formula, system, theory, remark, ε(−2/0) − Ev [eV], Ec − ε(−2/0) [eV]
ferroelectric orthorhombic HfO₂, point defect Arᵢ, DD-RSH-CAM, the carriers may be the host's own; a lower state may be missing; this method missed its lab check, 5.79, 1.31